First-principles data

r²SCAN+rVV10 predicts that CdSnGeAsP in P1 has a theoretical density of 5.72 g/cm3, a formation energy ΔEcp relative to the most competing phases of 83 meV per atom and a cohesive energy (E_coh) of 3.14 eV/atom.

r²SCAN gives CaLa2Bi2 in P4/mbm a theoretical density of 7.12 g/cm3, a formation energy ΔEcp relative to the most competing phases of 9 meV per atom, a cohesive energy (E_coh) of 3.98 eV/atom and an electronic DOS g(EF) of 0.29 per eV per atom.

r²SCAN predicts that CaSc9ZrO15(BO3) in P6_3/m has a theoretical density of 3.87 g/cm3, a formation energy ΔEcp relative to the most competing phases of 55 meV per atom and a cohesive energy (E_coh) of 7.05 eV/atom.

r²SCAN+rVV10 predicts that La2GeCl2 in P-3m1 has a theoretical density of 4.86 g/cm3, a formation energy ΔEcp relative to the most competing phases of -12 meV per atom and a cohesive energy (E_coh) of 5.04 eV/atom.

r²SCAN predicts that Nb2VC2 in C2/c has a theoretical density of 7.04 g/cm3, a formation energy ΔEcp relative to the most competing phases of 59 meV per atom, a cohesive energy (E_coh) of 7.14 eV/atom and an electronic DOS g(EF) of 0.52 per eV per atom.

As measured, Zr(SO4)2 (Pnma) has a density of 3.68 g/cm³ (α, single crystal, X-ray density, X-ray diffraction). r²SCAN predicts that alpha-zirconium sulphate has a theoretical density of 3.63 g/cm3, a formation energy ΔEcp relative to the most competing phases of -108 meV per atom and a cohesive energy (E_coh) of 5.16 eV/atom.

r²SCAN gives Ti3Mn2Hg in P4/mmm a theoretical density of 7.83 g/cm3, a formation energy ΔEcp relative to the most competing phases of -2 meV per atom, a cohesive energy (E_coh) of 3.62 eV/atom and an electronic DOS g(EF) of 0.78 per eV per atom.

r²SCAN gives Pt5Te4 in P2_1/c a theoretical density of 12.55 g/cm3, a formation energy ΔEcp relative to the most competing phases of 4 meV per atom, a cohesive energy (E_coh) of 4.50 eV/atom and an electronic DOS g(EF) of 0.33 per eV per atom.

r²SCAN gives RbF3 in P2_12_12_1 a theoretical density of 3.27 g/cm3, a formation energy ΔEcp relative to the most competing phases of -16 meV per atom and a cohesive energy (E_coh) of 2.41 eV/atom.

r²SCAN predicts that Mn2Co21B6 in Fm-3m has a theoretical density of 8.31 g/cm3, a formation energy ΔEcp relative to the most competing phases of 44 meV per atom, a cohesive energy (E_coh) of 5.04 eV/atom and an electronic DOS g(EF) of 0.87 per eV per atom.

r²SCAN gives Ra2Ge in Fm-3m a theoretical density of 6.20 g/cm3, a formation energy ΔEcp relative to the most competing phases of 22 meV per atom, a cohesive energy (E_coh) of 2.72 eV/atom and an electronic DOS g(EF) of 0.07 per eV per atom.

r²SCAN predicts that SrMg3SnN4 in Cm has a theoretical density of 4.38 g/cm3, a formation energy ΔEcp relative to the most competing phases of 34 meV per atom and a cohesive energy (E_coh) of 4.00 eV/atom.

r²SCAN gives Mg2Co3Si in P6_3/mmc a theoretical density of 5.32 g/cm3, a formation energy ΔEcp relative to the most competing phases of -27 meV per atom, a cohesive energy (E_coh) of 3.90 eV/atom and an electronic DOS g(EF) of 0.65 per eV per atom.

r²SCAN predicts that ErZnAl in P63/mmc has a theoretical density of 7.20 g/cm3, a formation energy ΔEcp relative to the most competing phases of 27 meV per atom and an electronic DOS g(EF) of 0.60 per eV per atom.

r²SCAN+rVV10 gives HoSnBi in Cmcm a theoretical density of 10.01 g/cm3, a formation energy ΔEcp relative to the most competing phases of 64 meV per atom and an electronic DOS g(EF) of 0.36 per eV per atom.

HSEsol gives Tl5NdS4 in C2/m a theoretical density of 7.38 g/cm3 and a formation energy ΔEcp relative to the most competing phases of 17 meV per atom.

r²SCAN gives La2AlTe in Cmcm a theoretical density of 5.53 g/cm3, a formation energy ΔEcp relative to the most competing phases of 26 meV per atom, a cohesive energy (E_coh) of 4.56 eV/atom and an electronic DOS g(EF) of 0.54 per eV per atom.

r²SCAN predicts that Tb2Ni2In in Cmmm has a theoretical density of 8.99 g/cm3, a formation energy ΔEcp relative to the most competing phases of -35 meV per atom and an electronic DOS g(EF) of 0.53 per eV per atom.

r²SCAN gives Li4Ca3Si2N6 in C2/m a theoretical density of 2.87 g/cm3, a formation energy ΔEcp relative to the most competing phases of -28 meV per atom and a cohesive energy (E_coh) of 4.53 eV/atom.

r²SCAN+rVV10 predicts that MgZrN2 in I4_1/amd has a theoretical density of 5.24 g/cm3, a formation energy ΔEcp relative to the most competing phases of -113 meV per atom and a cohesive energy (E_coh) of 6.02 eV/atom.

r²SCAN+U+rVV10 predicts that molybdenum oxide tribromide in P2_1/c has a theoretical density of 4.59 g/cm3 and a formation energy ΔEcp relative to the most competing phases of 17 meV per atom.

r²SCAN predicts that La4Cu2O in I4/mmm has a theoretical density of 6.49 g/cm3, a formation energy ΔEcp relative to the most competing phases of 45 meV per atom, a cohesive energy (E_coh) of 4.69 eV/atom and an electronic DOS g(EF) of 0.88 per eV per atom.

HSE predicts that Zn8Te7S in F-43m has a theoretical density of 5.41 g/cm3 and a formation energy ΔEcp relative to the most competing phases of 30 meV per atom.

r²SCAN+rVV10 gives ordered CdSn0.5Si0.5As2 in I-4 a theoretical density of 5.41 g/cm3, a formation energy ΔEcp relative to the most competing phases of 2 meV per atom and a cohesive energy (E_coh) of 3.08 eV/atom.